Computed values

β-Si₃N₄, Hg incorporated on the Si sublattice, charge 0, spin 1, about Cs symmetry, nucleus: Si with 4 N at 1.72 to 1.73 Å, 1.73 Å from the atom with the most spin
functional: r2SCAN on HSE06 geometries
remark: the isotropic part lacks core polarization
²⁹Si isotropic hyperfine coupling constant: 13.0 MHz
silicon-29 dipolar hyperfine coupling constant (A∥ − A_iso)/2: -0.18 MHz

zinc blende ZnS with Mg on 41.7% of the cation sites, stress-free, one quasi-random Zn28Mg20S48 cell
functional: GGA-PBEsol
remark: not checked against measurements
relative energy with respect to the wurtzite phase: 2.3 meV per formula unit

FeCl2(10-14), top Fe atom (originally bonded to 5 Cl) carrying 1 en (en = ethylenediamine), 1.50 nm² cell
functional: r2SCAN+rVV10
atomic charge of Fe from Bader analysis: 1.32 e
total net charge on the ligands (Bader): 0.19 e
displacement of the Fe atom away from the surface: 0.19 angstrom
d_min(Fe–surface): 2.32 angstrom
number of bonds anchoring the iron atom to the surface that remain: 5

Mo2C (Pbcn), La on Mo's site
functional: r²SCAN
remark: not checked against measurements
La impurity formation energy, referenced to bulk La and bulk Mo: 3.20 eV

bare Ir(111) surface, C atom (bonded to H and 2 C, and to Ir of the surface) of intact adsorbed (1,5-cyclooctadiene)(ethylcyclopentadienyl)iridium, adsorption density 0.63 nm⁻²
functional: r2SCAN ΔSCF on r2SCAN+rVV10 geometries
remark: not checked against measurements; partly dissociated, with a bond stretched by over 18%
core-level C 1s binding-energy shift (relative to C bonded to H, 2 C and Ir in gaseous Ir(EtCp)(cod), 1.44, 1.51 and 2.10 Å from its heavy neighbours, after adding the adsorbate-free surface's work function): -0.15 eV
initial-state part of the C 1s shift (relative to C bonded to H, 2 C and Ir in gaseous Ir(EtCp)(cod), 1.44, 1.51 and 2.10 Å from its heavy neighbours, after adding the adsorbate-free surface's work function): 2.26 eV
final-state (screening) part of the C 1s shift (relative to C bonded to H, 2 C and Ir in gaseous Ir(EtCp)(cod), 1.44, 1.51 and 2.10 Å from its heavy neighbours, after adding the adsorbate-free surface's work function): -2.41 eV

sapphire (Al₂O₃), C incorporated on the O sublattice adjacent to Si incorporated on the Al sublattice, charge 0, C1 symmetry, local vibrational mode: the only one, mainly a stretch of Si-C
functional: r²SCAN
remark: its lab check passed, but had no case like this
²⁸Si→³⁰Si isotope shift of the harmonic frequency for the defect's Si atom: -4.2 cm⁻¹
harmonic vibrational frequency shift on substituting ¹³C for the defect's ¹²C: -30.3 cm⁻¹

OH-terminated m-ZrO₂(-111) (4.5 bridging OH nm⁻²), C atom (bonded to 2 H, O and C; one of 4 alike) of intact adsorbed Si(OEt)4, adsorption density 0.75 nm⁻²
functional: PBEsol ΔSCF on r2SCAN+rVV10 geometries
remark: its lab check passed, but had no case like this; a bond of the surface opens
E_B(C 1s) (adsorbate-free surface E_vac = 0, calibrated to one experimental line): 291.35 eV

Al₈SbAs₇ (F-43m), Br incorporated on the Sb sublattice, alloy with an ordered atomic arrangement
functional: HSE
nearest-neighbour distance d_NN of Br (neighbour: Al), charge +2: 2.70 angstrom
off-center distance of the Br dopant, charge state +2: 0.03 angstrom
nearest-neighbour distance d_NN of Br (neighbour: Al), charge 0: 2.62 angstrom
off-center distance of the Br dopant, charge state 0: 0.13 angstrom

4H-SiC, vanadium incorporated on the Si sublattice adjacent to a H interstitial, 4H polytype, charge +2, on the Si site with 4 C at 1.88 to 1.89 Å, atom: V with 4 C at 1.89 to 2.06 Å, 1 H at 1.93 Å and 3 Si at 2.52 Å, part of the defect
functional: HSE06 ΔSCF on r2SCAN geometries
remark: such values missed their lab check, which had only other elements
V 2p core-level binding-energy shift relative to vanadium (V) on the Si site at charge +1: 0.40 eV

diamond cubic Si, substitutional Au atom adjacent to a Li interstitial, charge +1, spin 3/2, about C3v symmetry, nucleus: Si with 3 Si at 2.35 to 2.38 Å, 1 Au at 2.47 Å and 1 Li at 2.77 Å, 2.47 Å from the atom with the most spin, mean of 3 alike
functional: HSE
remark: the ground state is unsure; the isotropic part lacks core polarization
²⁹Si principal hyperfine coupling constant (smallest in magnitude): -19.3 MHz
median-magnitude eigenvalue of A(²⁹Si): -19.3 MHz
largest-magnitude principal value of the ²⁹Si hyperfine tensor: -50.8 MHz

W (Im-3m), vacancy-assisted Hf migration, substitutional on the W site, paired with V_W
functional: PBEsol on r2SCAN geometries
remark: not checked against measurements
activation energy for migration in three dimensions: 1.79 eV
energy of the highest solute–vacancy exchange transition state above the lowest-energy solute–vacancy pair: 1.13 eV
impurity–vacancy binding energy (positive if attractive): 0.07 eV

the gas-phase ligand exchange Hf(CH3O)4 + SiH2Cl2 → Hf(CH3O)3Cl + SiH2ClOCH3
functional: PW6B95-D3(BJ)//ωB97X-D3(BJ)
remark: not checked against measurements
enthalpy of the singlet transition state for step 2 of 2 relative to the separated reactants at 298 K: -26.2 kJ mol⁻¹

amorphous indium-gallium oxide (1:5 In:Ga), O atom (bonded to 3 Ga; 3.02 Å from the defect) at an O vacancy (charge 0; the missing O was bonded to 3 Ga; nearest metals Ga at 1.4 Å, Ga at 1.6 Å, Ga at 2.8 Å, Ga at 3.2 Å and Ga at 3.4 Å)
functional: HSE06 on r2SCAN geometries
remark: such values missed their lab check; a learned potential made the glass
C_Q (e²qQ/h) of ¹⁷O: 5.07 MHz

CH₂OH adsorbed on Mo(321) with an Br precoverage of 6.3 nm⁻², in-plane cell area 1.11 nm²
functional: r2SCAN+rVV10//rev-vdW-DF2
remark: the same calculation in rev-vdW-DF2 missed its lab check on clean surfaces; the layer rearranges into a higher form than its reference, and a lower one may exist
formation energy relative to CH₄(g), H₂O(g) and H₂(g): 1.11 eV
coverage-induced change in adsorption energy from the clean surface (positive if weaker): 0.87 eV

glassy WO₃, one He atom, most stable site in a single supercell, center 3.01 Å from the nearest unperturbed host atom, shortest guest–host distance d(He–O) = 3.02 Å
functional: rev-vdW-DF2 on r2SCAN+rVV10 geometries
remark: not checked against measurements; a learned potential made the glass; its cells are open ones, with large voids
dissolution energy (referenced to the free gas, negative if favorable): -0.04 eV

S at the asymmetric 82° grain boundary (-1 3 -2)/(-1 0 1) in C54 TiSi2, lowest arrangement found, 4.97 solute atoms per nm², with a the shortest axis and c the longest
functional: r²SCAN
remark: not checked against measurements; the solute changed the boundary's structure; counted from an added atom in the bulk, though it's lower there on a host's site; a lower structure may exist
segregation energy from an interstitial site in bulk TiSi2 (negative if bound) (mean per solute atom): -2.55 eV